[MACE-MPA-0 (machine-learned potential)] Ba4SrAu2S4O4 [Immm] (remark: doubtful: the cell and its end members may not have kept one structure): energy of mixing from Ba4SrAu2O8 and Ba4SrAu2S8 in the I4/mmm structure = 49.29 meV/atom
[DFT-LDA] Ba4SrAu2S7O [Cm] (remark: doubtful: it includes the strain energy of another functional's geometry): energy of mixing from Ba4SrAu2O8 and Ba4SrAu2S8 in the I4/mmm structure = 35.80 meV/atom